First-principles data

BaAg2In4 (#65) | r2SCAN meta-GGA | 5p-projected electron count per Ba site in the occupied bands 6.0 | occupied Ba 5p band center relative to the Fermi level -13.99 eV | 4d-projected electron count per Ag site in the occupied bands 9.8 | occupied Ag 4d band center relative to the Fermi level -5.00 eV | 5s-projected electron count per In site in the occupied bands 1.3 | occupied In 5s band center relative to the Fermi level -4.93 eV
C16H12ClN3S (#2) | r2SCAN+rVV10 | 3p-projected electron count per S site in the occupied bands 3.8 | sulfur 3p band centre (filled states only, valence band top at zero) -3.53 eV | 3p-projected electron count per Cl site in the occupied bands 5.1 | chlorine 3p band centre (filled states only, valence band top at zero) -3.54 eV
La12ZrCo7 (#148) | r2SCAN meta-GGA | 5d-projected electron count per La site in the occupied bands 2.3 | occupied La 5d band center relative to the Fermi level -1.57 eV | 4f-projected electron count per La site in the occupied bands 0.2 | occupied La 4f band center relative to the Fermi level -1.33 eV | 4d-projected electron count per Zr site in the occupied bands 3.1 | occupied Zr 4d band center relative to the Fermi level -2.31 eV
ScRh2Sn (#139) | r2SCAN meta-GGA | 3d-projected electron count per Sc site in the occupied bands 1.8 | occupied Sc 3d band center relative to the Fermi level -2.84 eV | 4d-projected electron count per Rh site in the occupied bands 8.5 | occupied Rh 4d band center relative to the Fermi level -2.86 eV | 5s-projected electron count per Sn site in the occupied bands 1.3 | occupied Sn 5s band center relative to the Fermi level -8.73 eV
Na3In3CrO8 (R-3m) | r2SCAN+U | 2p-projected electron count per O site in the occupied bands 5.0 | oxygen 2p band centre (filled states only, valence band top at zero) -2.16 eV
YScRh2 (P4/mmm) | r2SCAN meta-GGA | 4d-projected electron count per Y site in the occupied bands 2.1 | occupied Y 4d band center relative to the Fermi level -2.80 eV | 3d-projected electron count per Sc site in the occupied bands 1.7 | occupied Sc 3d band center relative to the Fermi level -2.46 eV | 4d-projected electron count per Rh site in the occupied bands 8.4 | occupied Rh 4d band center relative to the Fermi level -2.69 eV
Cu2CdSiSe2S2 (#42) | r2SCAN meta-GGA | 3d-projected electron count per Cu site in the occupied bands 9.8 | copper 3d band centre (filled states only, valence band top at zero) -1.68 eV | 4d-projected electron count per Cd site in the occupied bands 10 | cadmium 4d band centre (filled states only, valence band top at zero) -8.99 eV | 3p-projected electron count per Si site in the occupied bands 2.2 | 4p-projected electron count per Se site in the occupied bands 4.8
Pr5Mg41 (#87) | r2SCAN meta-GGA | 5d-projected electron count per Pr site in the occupied bands 3.1 | occupied Pr 5d band center relative to the Fermi level -1.18 eV